Simulation summary

Sc₂SiTe (space group R3m); DFT-PBEsol; electron-phonon resistivity at 300 K 30.9 μΩ cm
Ti₂SnN (space group R-3m); DFT-r2SCAN; formation energy -1.13 eV atom⁻¹
Na₃Ba₃P₂Sb (space group P-62m); MACE-MPA-0 (machine-learned potential); atomic volume 30.7 Å³/atom
MgZnO₂ (space group C222); DFT-r2SCAN (remark: without LO-TO splitting); highest Γ-point phonon frequency 598 cm-1
AuCuGa (space group P3m1); DFT-PBEsol; D(E) averaged from about 0.2 eV below to about 0.2 eV above E_F 0.296 states/eV per atom; average v_F 8.964 10⁵ m/s; single-crystal elastic constant C11 174.0 GPa; single-crystal elastic constant C12 98.48 GPa; single-crystal elastic constant C13 91.38 GPa; single-crystal elastic constant C33 190.0 GPa
BaTiP2S8 (space group P-3); DFT-HSE06; formation energy -0.89 eV atom⁻¹
AlGaPSb (space group Cc); LDA (VWN); theoretical band-gap energy 1.11 eV
VIrPb (space group F-43m); DFT-PBEsol (remark: without LO-TO splitting); highest Γ-point phonon frequency 178 cm-1